Simulation summary

[r2SCAN+rVV10 shifted to the HSE06 gap] C18H22Br4Hg2S2 (space group P-1): refractive index at long wavelengths = 1.88, electronic permittivity = 3.55, refractive index at 589 nm = 1.94, birefringence at long wavelengths = 0.220, birefringence at 589 nm = 0.247, Abbe number = 20
[r2SCAN+rVV10] VMnS4 (space group #10): elastic constant (C44) = 14.5 GPa, elastic constant (C55) = 14.5 GPa, elastic constant (C66) = 46.7 GPa, elastic constant (C15) = -4.8 GPa, elastic constant (C25) = 5.4 GPa, elastic constant (C35) = -0.3 GPa
[r²SCAN] InZr3S (space group #63): electrons per atom (filled shells, S 3p) = 4.3, band centre from the Fermi level (filled shells, S 3p) = -5.98 eV
[r2SCAN+U] MoP2O7 (space group P21/c): effective density of valence states at 300 K = 5.2e+20 per cm³, distance to the next valence band of its spin = 0.00 eV, distance to the valence top of the other spin = 1.46 eV
[r²SCAN] GaAg2BaS4 (space group #23): wavelength (dip in reflectance) = 540 nm, reflectance (dip in reflectance) = 13 %
[r2SCAN+U] grattarolaite (Fe3O7P) (space group #160): log moment slope with log volume = 0.13, hydrostatic bulk modulus = 153 GPa
[r2SCAN+rVV10] NpSr2Rb3S6 (space group #12): density = 4.07 g/cm³
[r2SCAN+rVV10 shifted to the HSE06 gap] Ac2HoRb3Te6 (space group #12): refractive index at 589 nm (perpendicular to the ab plane) = 2.45, refractive index at 589 nm (along b) = 2.65, refractive index at 589 nm (along a) = 2.65
[r2SCAN+rVV10] TiAcCsS4 (space group #11): hole mass (along b) = 0.64 m_e, hole mass (at 9° from a) = 3.3 m_e, hole mass (at 9° from the normal to the ab plane) = 13 m_e
[r2SCAN+rVV10] alpha-ZnC2O4·2H2O: mean Bader basin volume (Zn) = 8.9 Å³, mean Bader basin volume (H) = 1.7 Å³, mean Bader basin volume (C) = 5.0 Å³, mean Bader basin volume (O) = 15.0 Å³
[r2SCAN+U] V3Ti3Mn2Li4O16 (space group #1): nearest neighbours (V–O) = 1.74 Å, nearest neighbours (Li–O) = 1.79 Å, nearest neighbours (Ti–O) = 1.81 Å, nearest neighbours (Mn–O) = 2.09 Å
[r²SCAN] Cu2LaCa (space group #194): permittivity at 633 nm (ε1) = -6.9, permittivity at 633 nm (ε2) = 12
[HSE06] Sr3RuO6 (space group P1): calculated least direct gap = 0.55 eV
[r²SCAN] Fe2C2N3H3F5 (space group #15): electrons per atom (filled shells, H 1s) = 0.5, band centre from the Fermi level (filled shells, H 1s) = -9.05 eV, electrons per atom (filled shells, F 2p) = 5.7, band centre from the Fermi level (filled shells, F 2p) = -6.04 eV
[r2SCAN+U] NiLa4LiO8 (space group #65): Curie Weiss temperature = -3.4 K
[r²SCAN] RhUGeO (space group #129): calculated band gap = 0.0 eV
[r²SCAN] sodium tetrahydroxyzincate (Na2Zn(OH)4) (space group #14): elastic constant (C11) = 63.6 GPa, elastic constant (C12) = 19.3 GPa, elastic constant (C13) = 19.0 GPa, elastic constant (C22) = 52.5 GPa, elastic constant (C23) = 29.7 GPa, elastic constant (C33) = 61.0 GPa
[HSE06] VMn2Tl2Te6 (space group #12): calculated band gap = 0.0 eV
[r²SCAN] Zn8Au6Cu (space group #148): field gradient Vzz (Cu) = 2.06 ×10²¹ V/m², field gradient's asymmetry (Cu) = 0.00, quadrupole coupling size (Cu) = 11.0 MHz, highest NQR line (Cu) = 5.48 MHz
[HSE06] MgV8P12O48 (space group #1): sizes of the largest moments within atomic spheres (V) = 0.80 μB
[r²SCAN] Pd3HfSc2Ge3 (space group #38): resistivity times mean free path along worst axis = 32.5 ×10⁻¹⁶ Ω m²
[HSE06] La2CBr2 (space group #166): calculated least direct gap = 1.08 eV, calculated band gap with spin-orbit coupling = 1.07 eV
[r2SCAN+rVV10] Bi4Ti (space group #124): quadrupole coupling size (Bi) = 735 MHz, highest NQR line (Bi) = 120 MHz
[r2SCAN+U] Rb2CuCl4·2H2O (space group #136): magnetisation = 0.050 T
[r2SCAN+rVV10] C14H12O6S3 (space group #15): energy above hull = 260 meV/atom, cohesive energy = 4.93 eV/atom, density = 1.71 g/cm³
[r²SCAN] NaYW2O8 (space group I-4): hole mass (in the ab plane) = 2.5 m_e, hole mass (along c) = 15 m_e
[r²SCAN] MgHfPt (space group Pnma): mean Bader charge (Mg) = 1.53 e, mean Bader charge (Hf) = 1.54 e, mean Bader charge (Pt) = -3.07 e
[r²SCAN] AuPtMgSc (space group #216): nearest neighbours (Mg–Pt) = 2.83 Å, nearest neighbours (Sc–Au) = 2.83 Å, nearest neighbours (Sc–Pt) = 2.83 Å
[r²SCAN] Al2SrBaGe2 (space group #164): electrons per atom (filled shells, Ba 5p) = 6.0, band centre from the Fermi level (filled shells, Ba 5p) = -13.90 eV, electrons per atom (filled shells, Al 3p) = 2.5, band centre from the Fermi level (filled shells, Al 3p) = -3.21 eV, electrons per atom (filled shells, Ge 4s) = 1.3, band centre from the Fermi level (filled shells, Ge 4s) = -9.27 eV
[r²SCAN] AlNi2Y (space group #51): width of hyperbolic range = 0.00 eV, mean interband ε2 from 800 to 2500 nm = 44
[r2SCAN + spin-orbit coupling] Be2(BO3)F (space group R-3c): valence spin splitting = 0.00 meV, valence spin splitting coefficient α = 0.00 eV Å, conduction spin splitting = 0.00 meV, conduction spin splitting coefficient α = 0.00 eV Å
[r²SCAN] NpKRb2F6 (space group #14): magnetisation = 0.22 T